DFT results

At the DFT-r2SCAN level, SrTlO₂Cl (P2₁/m) shows a Cl-site V_zz of 4.50 ×10²¹ V/m², a Cl-site field-gradient asymmetry parameter of 0.26, a magnitude of the Cl quadrupole coupling constant of 8.88 MHz and a highest nuclear quadrupole resonance frequency of chlorine of 4.49 MHz.